DFT results

GLLB-SC predicts that a sheet of BN (space group P-6m2) (2 layers) (remark: doubtful) has a m$_{e}$* of 0.55 m_e.

PBE+D3(BJ) predicts that a sheet of HfTiS$_{4}$ (hafnium titanium sulfide) (space group P2/m, monoclinic) (layer number N = 1) (remark: doubtful) has a m$_{e}$* of 0.48 m_e.

PBE+D3(BJ) predicts that H$_{8}$AsPF$_{2}$ (space group Cm, monoclinic) has a m$_{e}$* of 0.61 m_e.

revPBE predicts that CsRbAgInCl$_{6}$ (space group F-43m, cubic) has a m$_{e}$* of 0.28 m_e.